First-principles data

crystal & symmetry & case & theory & result \\
\hline
cubic perovskite TlNiF3 & - & -2% biaxial strain in the (110) plane & MACE-MPA-0 (machine-learned potential) & atomic volume 14 Å^3/atom \\
InGa3Se4 & R3m & on the lattice of InGa3S4 & rev-vdW-DF2 & computed minimum direct band gap 1.052 eV \\